DFT results

r2SCAN + SOC gives hole transport in CuScSb2S5 (Cmc21, no. 36) (remark: The undoped crystal's own electrons and holes change the coefficient by 10 μV/K or more up to 10¹⁸ per cm³ at 900 K, and the second set's often at heavier doping and lower temperature too. Those values hang on the gap, and on giving electrons and holes the same relaxation time. r2SCAN usually makes a gap too narrow. HSE06 gives these bands a gap of 1.53 eV) a thermoelectric power at 900 K and a carrier density of 1e+18 cm⁻³ of 402 μV K⁻¹, a thermoelectric power at 900 K and a carrier density of 1e+19 cm⁻³ of 499 μV K⁻¹, a thermoelectric power at 900 K and a carrier density of 1e+20 cm⁻³ of 308 μV K⁻¹ and a thermoelectric power at 900 K and a carrier density of 1e+21 cm⁻³ of 139 μV K⁻¹. r2SCAN + SOC predicts that electrons in C6H6BrCdNO3 (P-1) (remark: The electrons are so heavy that they may hop rather than move in bands, which the calculation assumes) has a thermoelectric power at 900 K and a carrier density of 1e+18 cm⁻³ of -738 μV K⁻¹, a thermoelectric power at 900 K and a carrier density of 1e+19 cm⁻³ of -540 μV K⁻¹, a thermoelectric power at 900 K and a carrier density of 1e+20 cm⁻³ of -340 μV K⁻¹ and a thermoelectric power at 900 K and a carrier density of 1e+21 cm⁻³ of -136 μV K⁻¹. r2SCAN + SOC predicts that hole transport in Ba2(NO3)(OH)3 (P-62m, no. 189) has a thermoelectric power at 900 K and a carrier density of 1e+18 cm⁻³ of 831 μV K⁻¹, a thermoelectric power at 900 K and a carrier density of 1e+19 cm⁻³ of 633 μV K⁻¹, a thermoelectric power at 900 K and a carrier density of 1e+20 cm⁻³ of 436 μV K⁻¹ and a thermoelectric power at 900 K and a carrier density of 1e+21 cm⁻³ of 249 μV K⁻¹. r2SCAN + SOC predicts that holes in HfNiSi (Pnma) (remark: The undoped crystal's own electrons and holes change the coefficient by 10 μV/K or more up to 10²⁰ per cm³ at 300 K, up to 10²¹ at 600 K and up to 10²¹ at 900 K, and the second set's often at heavier doping and lower temperature too. Those values, of which some even have their sign reversed, hang on the overlap, and on giving electrons and holes the same relaxation time. HSE06 gives these bands no gap) has a thermoelectric power at 900 K and a carrier density of 1e+18 cm⁻³ of -52 μV K⁻¹, a thermoelectric power at 900 K and a carrier density of 1e+19 cm⁻³ of -52 μV K⁻¹, a thermoelectric power at 900 K and a carrier density of 1e+20 cm⁻³ of -47 μV K⁻¹ and a thermoelectric power at 900 K and a carrier density of 1e+21 cm⁻³ of 3 μV K⁻¹.